DFT results

Ti₂PtCu in P4/mmm, #123
functional: r²SCAN
number of electrons in occupied 3d states per Ti atom: 2.9
Ti 3d-band center vs. E_F (occupied states): -1.92 eV
number of electrons in occupied 5d states per Pt atom: 8.9
Pt 5d-band center vs. E_F (occupied states): -4.21 eV
number of electrons in occupied 3d states per Cu atom: 9.6
Cu 3d-band center vs. E_F (occupied states): -3.36 eV